{"formula": "Al2 Na1 Ni2 Pt1 Rb1 Rh1 Si2", "sg": "Pmm2", "xc": "r²SCAN+rVV10", "formation energy [eV per atom]": -0.50}